At the ωB97M-V//ωB97X-D3(BJ) level, the gas-phase protolysis MoO2(CH3O)Br + CH3OH → MoO2(CH3O)2 + HBr (remark: this method missed its lab check on transition metals' reaction enthalpies) shows an enthalpy change from reactants to products at 298 K of 18.5 kJ mol⁻¹, a reaction free energy ΔG at 100 °C and 1 bar of 26.5 kJ mol⁻¹, a reaction free energy ΔG at 200 °C and 1 bar of 29.2 kJ mol⁻¹, a reaction free energy ΔG at 300 °C and 1 bar of 31.8 kJ mol⁻¹ and a reaction free energy ΔG at 400 °C and 1 bar of 34.4 kJ mol⁻¹.
According to ωB97M-V//ωB97X-D3(BJ), the reaction of RuOF4 with HCOOH to form RuO(HCOO)F3 and HF in the gas phase (remark: this method missed its lab check on transition metals' reaction enthalpies) has an enthalpy change from reactants to products at 298 K of -16.5 kJ mol⁻¹, a reaction free energy ΔG at 100 °C and 1 bar of -5.3 kJ mol⁻¹, a reaction free energy ΔG at 200 °C and 1 bar of -2.6 kJ mol⁻¹, a reaction free energy ΔG at 300 °C and 1 bar of -0.2 kJ mol⁻¹ and a reaction free energy ΔG at 400 °C and 1 bar of 2.1 kJ mol⁻¹.
According to CCSD(T)//ωB97X-D3(BJ), the reaction of AlF3 with CH3CH2OH to form Al(CH3CH2O)F2 and HF in the gas phase has an enthalpy change from reactants to products at 298 K of 42.2 kJ mol⁻¹.
According to PBE0-D3(BJ)//ωB97X-D3(BJ), the gas-phase silylation reaction IrCl(CO)3 + SiHCl3 → Ir(SiCl3)(CO)3 + HCl (remark: not checked against measurements) has an enthalpy change from reactants to products at 298 K of 11.1 kJ mol⁻¹.
According to CCSD(T)//ωB97X-D3(BJ), the gas-phase ligand exchange Ti(N(CH3)2)2Cl2 + Al(CH3)3 → Ti(N(CH3)2)(CH3)Cl2 + Al(N(CH3)2)(CH3)2 (remark: not checked against measurements) has an enthalpy change from reactants to products at 298 K of 32.2 kJ mol⁻¹.
According to PW6B95-D3(BJ)//ωB97X-D3(BJ), the gas-phase protolysis Si(CH3)2(N(CH3)2)(OCH3) + CH3OH → Si(CH3)(N(CH3)2)(OCH3)2 + CH4 has an enthalpy change from reactants to products at 298 K of -120.8 kJ mol⁻¹.
According to ωB97M-V//ωB97X-D3(BJ), the gas-phase reaction Ru(acac)2(CO)2 + C6H5OH → Ru(OC6H5)(acac)(CO)2 + Hacac (second reactant: a molecular model of a phenolic hydroxyl; surface modeled: an oxidised carbon mask, or a resist; Hacac: acetylacetone (enol), acac: acetylacetonate) (remark: not checked against measurements; the new group bends back onto the metal, which a surface may not allow) has an enthalpy change from reactants to products at 298 K of 113.3 kJ mol⁻¹, a reaction free energy ΔG at 100 °C and 1 bar of 108.5 kJ mol⁻¹, a reaction free energy ΔG at 200 °C and 1 bar of 107.3 kJ mol⁻¹, a reaction free energy ΔG at 300 °C and 1 bar of 106.1 kJ mol⁻¹ and a reaction free energy ΔG at 400 °C and 1 bar of 104.9 kJ mol⁻¹.
At the r²SCAN-D4//ωB97X-D3(BJ) level, the gas-phase abstraction Ti(CH3)2Cp2 + Cl → Ti(CH2)(CH3)Cp2 + HCl (remark: the same calculation in ωB97M-V missed its lab check on transition metals' reaction enthalpies) shows an enthalpy change from reactants to products at 298 K of -43.0 kJ mol⁻¹.